{"compound": "O at the coincidence interface of Ir(111) with TiN(001)", "system": "one solute atom per 1.02 nm², matched at 16:11 surface cells, rotated by 4.3°, TiN strained by 3.6% and 0.3%", "method": "PBEsol", "remark": "the same calculation in r2SCAN missed its lab check; an idealized interface, with no sites tried inside the TiN", "ΔW_sep per solute atom (Rice-Wang), solute on the Ir fracture surface, negative for embrittlement [eV]": -1.40}
{"compound": "low-density a-InGaZnO₄ (ρ = 4.75 g/cm³)", "system": "O atom (bonded to 1 In, 1 Ga and 1 Zn; 2.60 Å from the defect) at an O vacancy holding two H (charge 0; as two H on metals; the missing O was bonded to 2 In and 1 Ga; nearest metals Ga at 1.7 Å, In at 2.0 Å, In at 2.4 Å, Ga at 3.3 Å and Zn at 3.8 Å)", "method": "HSE06 on r2SCAN geometries", "remark": "such values missed their lab check; a learned potential made the glass", "C_Q(¹⁷O) [MHz]": 4.10}
{"compound": "the reaction CH3NH* → CH3* + NH* on Mo/N-terminated β-Mo2N(001)", "method": "RPBE//rev-vdW-DF2", "activation energy (E_a) relative to the adsorbed reactant state [eV]": 1.64}
{"compound": "gas-phase reaction SnF(OH)3 → Sn(OH)3 + F", "method": "PBE0-D3(BJ)", "bond dissociation energy at 298 K (as an enthalpy) [kJ/mol]": 454.1, "reaction entropy at 298 K and 1 bar [J/(mol K)]": 132}
{"compound": "ZnO (wurtzite), Mg content 66.7% of cation sites", "system": "(0001) layer under equibiaxial strain of -3%, one Mg₃₂Zn₁₆O₄₈ special quasi-random cell, domain-wall-free polarity inversion through the h-BN-like layered structure", "method": "r2SCAN+rVV10", "transition-state cell volume normalised by the number of cation sites [Å3]": 20.54, "c/a ratio at the saddle point": 1.504, "theoretical bandgap (at the transition state) [eV]": 2.9}
{"compound": "surface obtained by adding 4.8 H atoms per nm² to bare Mo(110)", "system": "recoil ejection of H from the surface, 3.246 eV primary knock-on atom H in the topmost position, 3 H–Mo bonds to the slab, directed along the normal toward vacuum, 0.84 nm² cell, 0 K, one simulation", "method": "r2SCAN molecular dynamics", "ΔE_pot at 2.22 fs [eV]": 0.51, "ΔE_pot at 4.79 fs [eV]": 1.51, "ΔE_pot at 7.56 fs [eV]": 2.31, "ΔE_pot at 12.47 fs [eV]": 2.84, "ΔE_pot at 19.79 fs [eV]": 3.04}
{"compound": "In-Ga-O in the amorphous phase (In:Ga at. ratio 1:1)", "system": "Ga atom (bonded to 4 O; 3.77 Å from the defect) at an O vacancy (charge +2; the missing O was bonded to 3 In; nearest metals In at 1.9 Å, In at 2.3 Å, In at 2.4 Å, In at 3.1 Å and Ga at 3.2 Å)", "method": "r2SCAN", "remark": "such values missed their lab check; a learned potential made the glass; the sign means little, as η is near 1", "nuclear quadrupole coupling constant C_Q of ⁷¹Ga [MHz]": 8.6, "quadrupole asymmetry parameter η": 0.97}
{"compound": "a-SiO₂ after densification", "system": "one Kr atom, most stable location in one simulation box, center-to-nearest-atom distance in undisturbed glass: 2.97 Å, shortest contact: Kr···O 3.09 Å", "method": "rev-vdW-DF2 on r2SCAN+rVV10 geometries", "remark": "not checked against measurements; the glass is a bond-switching model", "gas insertion energy E_ins (w.r.t. the free gas, negative for binding) [eV]": -0.11}
{"compound": "alpha-Si3N4", "space_group": "P31c", "system": "Zr on Si's site, on the 6c site with 4 N neighbours at a mean 1.74 Å", "method": "r2SCAN with HSE06 band edges", "zero-phonon line energy E_ZPL for capture of a hole by the defect with charge -1 [eV]": 5.03, "structural relaxation energy after a defect of charge -1 captures a hole [eV]": 1.05, "average phonon energy for hole capture in charge state -1 [meV]": 85, "S (Huang–Rhys, lower bound) for h⁺ capture at q = -1": 12.4, "classical hole capture barrier from the configuration coordinate diagram (initial charge -1) [eV]": 3.76, "photoluminescence linewidth at room temperature for recombination of a valence-band hole with the defect in charge state -1 [eV]": 0.73}
{"compound": "non-crystalline In–Ga–Zn oxide with [In]:[Ga]:[Zn] = 4:2:3", "system": "O atom (neighbours Ga at 1.89 Å (which has 4 O), Ga at 1.92 Å (5 O), In at 2.29 Å (5 O), In at 2.30 Å (6 O)), no defects, quench #1, broadening = 1 eV, energy calibrated to expt. ZnO peak", "method": "r2SCAN with a full core hole", "remark": "such values missed their lab check; a learned potential made the glass", "E_onset (O K-edge, σ = 0.25 Mb) [eV]": 532.52, "center of gravity of the O K-edge absorption from 528 to 548 eV [eV]": 538.41, "E_peak (O K-edge XAS, peak 1 of 3) [eV]": 534.3, "absorption peak position E_peak at the O K edge (peak 2 of 3) [eV]": 537.4, "E_peak (O K-edge absorption, peak 3 of 3) [eV]": 539.7}
{"compound": "amorphous Al₂O₃ surface with an OH density of 7.2 nm⁻²", "system": "reaction O-H* + Ru(EtCp)2 → O-Ru(EtCp)* + EtCpH (Ru(EtCp)2 = bis(ethylcyclopentadienyl)ruthenium) at a full inhibitor layer of acetic acid (bound by AcOH + OH* → C2H3O2* + H2O; 5.4 per nm²), less one molecule per cell,, lateral cell area: 1.11 nm²", "method": "optB88-vdW//r2SCAN+rVV10", "remark": "not checked against measurements; one patch of a glass that a learned potential made; the reference layer relaxed to a lower form; the slab has a lower form", "adsorbed-product state energy with respect to the isolated reactants [eV]": 0.65, "ΔE_r for non-interacting reactants going to non-interacting products [eV]": 1.61}
{"compound": "gaseous AuMe(CNMe)", "system": "name: methyl(methyl isocyanide)gold", "method": "binary-encounter-Bethe (BEB) theory on Hartree-Fock orbitals with an ωB97M-V threshold", "remark": "not checked against measurements; Hartree-Fock's electronic state may differ from DFT's", "peak total electron-impact ionisation cross-section [Å²]": 15.2, "incident electron energy at maximum ionization cross section [eV]": 78}
{"compound": "Pd_6 on Ru(0001)-(2×2)-O (0.25 ML, hcp sites)", "system": "most favorable adsorption geometry found, cluster unreacted with the surface", "method": "PBEsol", "remark": "the same calculation in r2SCAN+rVV10 missed its lab check; a larger cell may hold a lower, longer shape; rests on an intact structure that is metastable against reacting with the surface", "energy released per atom when isolated adatoms aggregate into the cluster (positive if exothermic) [eV]": 0.25, "adatom detachment energy (one atom, final state an isolated adatom) [eV]": 0.22, "formation energy per atom with respect to bulk metal [eV]": 0.52, "energy released per atom on forming the adsorbed cluster from free gas-phase atoms (positive if exothermic) [eV]": 3.92, "energy to split into supported clusters of 4 and 2 atoms [eV]": 0.54, "energy to split into supported clusters of 3 and 3 atoms [eV]": 0.35}
{"compound": "clean (010) surface of orthorhombic NiSi (Pnma, b < a and b < c)", "system": "reaction aniline → C6H6N* + H* (by C-H scission), 1.13 nm² supercell, gas pressure 10 Pa", "method": "transition-state theory on rev-vdW-DF2//r2SCAN+rVV10", "remark": "this method missed its lab check on sticking probabilities; assumes that the H is carried off; the slab has a lower form; with estimated vibrations", "common logarithm of the net per-site reaction rate in s⁻¹ at 150 °C, competition from other reactions ignored": 0.0, "common logarithm of the net per-site reaction rate in s⁻¹ at 250 °C, competition from other reactions ignored": 2.5, "common logarithm of the net per-site reaction rate in s⁻¹ at 350 °C, competition from other reactions ignored": 3.5, "common logarithm of the net per-site reaction rate in s⁻¹ at 450 °C, competition from other reactions ignored": 2.8}
{"compound": "gaseous CH2FCH2", "system": "name: 2-fluoroethyl radical", "method": "ωB97M-V//ωB97X-D3(BJ)", "cation energy change on optimisation from the neutral molecule's geometry (cation isomerises) [eV]": -1.55, "E_anion(relaxed, weakly bound fragments) − E_anion(neutral geometry) [eV]": -1.68}
{"compound": "In-Zn-O in the amorphous phase (In:Zn at. ratio 1:1)", "system": "O atom (neighbours Zn at 1.87 Å (which has 4 O), Zn at 2.01 Å (5 O), In at 2.18 Å (6 O), In at 2.18 Å (6 O)), defect-free, melt-quenched sample 3", "method": "LAK ΔSCF on r2SCAN geometries", "remark": "not checked against measurements; a learned potential made the glass", "O 1s XPS binding energy shift vs. the mean over O atoms in the defect-free film [eV]": 0.50}
{"compound": "NbP", "space_group": "I4₁md", "system": "isolated 0.67 nm thick (100) slab, 4 ML thick", "method": "RPBE on rescaled r2SCAN geometries", "remark": "not checked against measurements", "per-atom excess energy E_exc vs. bulk (0 K) [eV/atom]": 0.712, "surface excess energy based on nominal area at 0 K [J m-2]": 2.35}
{"compound": "zinc-blende SiGe", "space_group": "F-43m", "system": "interstitial Cu, an ordered alloy, charge +1, atom: Si with 4 Ge at 2.40 to 2.44 Å and 1 Cu at 2.46 Å, 2.5 Å from the defect", "method": "r2SCAN ΔSCF", "remark": "such values missed their lab check; one k-point can split like atoms by about 0.3 eV; the frozen core may make Si's shifts 10 to 20% too large", "Si 2p core-level binding energy shift from the defect-free crystal [eV]": 0.39, "initial-state contribution to the Si 2p core-level shift relative to the perfect crystal [eV]": 0.43, "final-state relaxation contribution to the Si 2p BE shift from the perfect-lattice value [eV]": -0.04}
{"compound": "4H-SiC", "system": "C–N complex (Cᵢ–Nᵢ), 4H host, C1-symmetric defect of net charge -1", "method": "PBEsol at r2SCAN's lattice", "length of the defect's N-C bond [Å]": 1.446, "average C–C bond length over 2 bonds to the defect C [Å]": 1.519}
{"compound": "non-crystalline In–Ga–Zn oxide with [In]:[Ga]:[Zn] = 3:1:2", "system": "O atom (bonded to 1 In, 1 Ga and 2 Zn at 1.91 to 2.11 Å), defect-free, melt-quenched sample 1", "method": "LAK on r2SCAN geometries", "remark": "such values missed their lab check; a learned potential made the glass", "C_Q(¹⁷O) [MHz]": 1.56}
{"compound": "InMe3 adsorbed on Si(100)-(2×1), with one OH and one H on each dimer, and every OH on the same side of the row", "system": "intact molecule, surface coverage 0.85 nm^-2", "method": "r2SCAN+rVV10", "remark": "not checked against measurements", "adsorption energy (negative if bound) [eV]": -0.91}
{"compound": "GaP", "space_group": "F4̄3m", "system": "90° partial dislocation of Shockley type, Burgers vector 1/6⟨112⟩, line along ⟨110⟩, glide plane (111), core structure: glide set, with the single-period reconstruction, dipole array with cores 19 Å apart", "method": "r2SCAN", "remark": "this method missed its lab check; the cell has little or no gap, so it may not be converged", "E_core − E_core(lowest structure in r2SCAN), Ga/P core average [eV/Å]": 0.051}
{"compound": "reaction GaCl(NH₂)(g) + e⁻ → GaCl(g) + NH₂⁺(g) + 2e⁻", "method": "CCSD(T)//ωB97X-D3(BJ)", "remark": "not checked against measurements", "0 K thermochemical limit for the reaction [eV]": 12.48}
{"compound": "a free-standing (101) film of 8 cation layers cut from polar orthorhombic (Pca21) HfO2", "system": "polar axis c, with 1 × (NH2⁻ added on the positive face and H⁺ added on the negative face) per 36 Å² cell", "method": "r2SCAN+rVV10", "remark": "not checked against measurements", "separation of cation layers 7 and 8 (layer 1 at the face with positive polarization charge) [Å]": 1.615}